Calculated properties

r2SCAN+rVV10 with the gap of HSE06, with independent particles predicts that Pb2YAgTe4 (Cmmm) has a k (film, λ = 365 nm) of 2.98 and a thin-film refractive index (n) at λ = 365 nm of 2.64.